Simulation summary

LAK on r²SCAN geometries predicts that an O atom (bonded to 3 In at 2.02 to 2.13 Å) in amorphous In-Ga-Zn oxide (In:Ga:Zn = 10:1:1) (defect-free, quenched sample 2) (remark: such values missed their lab check; a learned potential made the glass) has a ¹⁷O quadrupolar coupling constant C_Q of 4.20 MHz.
HSE06 at r²SCAN's lattice predicts that a defect pair of a H interstitial and a B atom occupying a Ge lattice site (Hᵢ–B_Ge) in zinc-blende SiGe (an ordered alloy, charge 0, C3v symmetry, local vibrational mode: the 2nd highest of 6, 2-fold degenerate) has a harmonic vibrational frequency (64-site supercell, single k-point) of 659 cm⁻¹.
rev-vdW-DF2 predicts that an ordered monolayer of the phosphonic acid C18H39O3P (R-PO(OH)2 → RPO3H* + H*, R = octadecyl, H* on a surface anion) on clean TiO₂ anatase (101) (grafting density 2.58 molecules/nm², 1 per simulation cell) has a number of gauche defects in the tails of 0 per cell, an average number of bonds to the surface of 2 per molecule and an avg. bond length, adsorbate O to substrate Ti of 2.04 Å.
PBEsol on r²SCAN geometries gives Ge substituting for Pt at the unstable stacking fault for 1/6[112̄] slip on (111) in platinum in Fm3̄m (remark: not checked against measurements) an E_seg at the site nearest the fault plane, negative for binding of -0.089 eV.
r2SCAN gives an In atom (bonded to 5 O and 1 H; to 5 O without the defect; 2.33 Å from the defect) at interstitial H (charge -1; as H on metal; nearest metals In at 1.9 Å, In at 2.3 Å, Zn at 2.6 Å, Zn at 2.9 Å and In at 3.2 Å) in amorphous indium zinc oxide with an atomic In:Zn ratio of 5:1 (remark: not checked against measurements; a learned potential made the glass; usually not the lowest form at this charge; without the cell's charged background, about 0.2 eV higher per unit of positive charge; with the core hole its sign may differ) an initial-state ΔBE(In 1s) vs. the In mean in the defect-free film of -0.32 eV and an In 1s binding energy shift in the initial-state approximation, relative to the same atom without the defect of -0.11 eV.
PBEsol ΔSCF on HSE06 geometries gives an O atom (bonded to 3 Al at 1.73 to 1.88 Å; 3.7 Å from the defect's centre; 5.4 Å into the amorphous Al2O3 from the interface) at an O vacancy (charge 0; 4.4 Å into the amorphous Al2O3 from the interface) in a stack of a-Al₂O₃/a-SiO₂ stack (remark: atoms' shifts narrowly missed their lab check; one small model of the interface; includes a wider rearrangement of the stack; atoms move off their sites) an O 1s core-electron binding energy shift (ΔCEBE), zeroed at the interior average of the amorphous Al₂O₃ film without the defect of -0.36 eV, an initial-state term of the O 1s XPS chemical shift, measured from the mean peak position within the amorphous Al₂O₃ layer of the model without the defect of -0.36 eV and a final-state relaxation component of the oxygen 1s photoemission shift from the average line inside the amorphous Al₂O₃ before the defect is introduced of 0.00 eV.
PBE0-D3(BJ)//ωB97X-D3(BJ) gives the protonolysis reaction MoF₆(g) + H₂O₂(g) → Mo(OOH)F₅(g) + HF(g) (remark: the same calculation in ωB97M-V missed its lab check on activation energies) an activation enthalpy ΔH‡ at 298 K for the singlet pathway from isolated reactants of 48.6 kJ/mol.
r²SCAN+rVV10 predicts that the reaction N-SiH3* + NH3 → N-SiH2(NH2)* + H2 (co-reactant's ligand exchange; following N-H* + SiH3(NiPr2) → N-SiH3* + HNiPr2; the grafted Si is bonded to one NH of the surface) on NH₂/NH-terminated β-Si₃N₄(0001) (6.0 NH₂ nm⁻², 6.0 NH nm⁻²) (surface cell area 1.50 nm²) (remark: not checked against measurements) has a precursor-state adsorption energy before reaction (negative = bound) of -0.26 eV, a reaction energy from separated reactants to separated products of -0.51 eV, an energy of the adsorbed products relative to the separated reactants, before desorption of -0.57 eV and a desorption energy E_des (gaseous product) of 0.06 eV.
r²SCAN+rVV10 predicts that the reaction Si-O + H2O → Si-OH + H-O of one molecule with one Si-O bond in phosphosilicate glass (PSG) with P:Si = 1:8 (Si₃₂P₄O₇₄ model) (transition state for attack on a representative 1.62 Å Si–O bond, attacked Si coordinated by 4 O, leaving O by 2 Si at 148° to that bond) (remark: the glass is a bond-switching model) has a Bader atomic charge Q of the attacked silicon centre of 3.26 e, a Bader charge q(O) of the leaving atom of -1.54 e, an atoms-in-molecules (AIM) net charge of the molecule's oxygen of -1.40 e and a QTAIM charge of the transferred H atom of 0.66 e.
harmonic transition-state theory on RPBE//rev-vdW-DF2 predicts that the dissociation of adsorbed CH₂CO into adsorbed CH₂C and O on Co(0001) has a log10 kf(200 °C) in s⁻¹ of 3.3, a log10 kf(300 °C) in s⁻¹ of 5.0, a log10 kf(400 °C) in s⁻¹ of 6.2, a 300 °C reverse rate constant per site at unit coverages, log10(k/s⁻¹) of -0.3 and a log10 of the reactive sticking probability at 300 °C of -9.5.
RPBE//rev-vdW-DF2 predicts that splitting of Mo(PF)F* into co-products MoF* and PF* on the (110) face of molybdenum (remark: this method puts whole depositions too far uphill) has a reaction energy for separately adsorbed reactants and products of -0.05 eV.
LAK gives SrAu₃Al₂ in Pnma (r2SCAN-optimized geometry with lattice parameters b < c < a) a mean Fermi velocity vF of 5.28 ×10⁵ m/s.
HSE06 on r²SCAN+rVV10 geometries predicts that wurtzite AlN with In on 33.3% of the cation sites ((0001) film at -3% biaxial strain, one quasi-random Al32In16N48 cell) (remark: this method missed its lab check) has a calculated band gap Eg (counting any defect levels) of 3.24 eV.
r²SCAN+rVV10 with PBEsol's Born charges and ε∞ predicts that Ruddlesden-Popper Sr2TiO4 ((001) film at +1% biaxial strain, space group I4/mmm, the ideal Ruddlesden-Popper cell's axes a ≤ b, single domain at 0 K and fixed strain) (remark: this method missed its lab check) has an effective out-of-plane k value over ±1 MV/cm of 18.0, an induced OOP polarization at a bias field of 1 MV/cm of 1.50 μC cm⁻² and an electrostatic energy density stored at 1 MV/cm along the film normal of 0.75 J/cm³.
PBE0-D3(BJ)/SMD//B3LYP-D4 with no outer waters gives the reaction [TaO(OH)₄(H₂O)]⁻ + C₂H₄O₂ ⇌ [Ta(C₂H₃O₂)(OH)₅]⁻ + H₂O in aqueous solution (ligand, in any protonation state: acetate) (remark: not checked against measurements, and ωB97M-V/SMD's mean absolute error on binding constants is 8.1 log units) a base-10 logarithm of the equilibrium constant at 25 °C of 4.5.
HSE06 ΔSCF on r²SCAN geometries gives a defect pair of a H interstitial and a Ge atom occupying an Al lattice site (Hᵢ–Ge_Al) in aluminum nitride (charge 0, atom: Al with 1 H at 1.80 Å and 4 N at 1.90 to 1.95 Å, 1.8 Å from the defect) (remark: such values missed their lab check, which had only other elements) a change in aluminum 2p binding energy from its perfect-crystal value of -0.02 eV.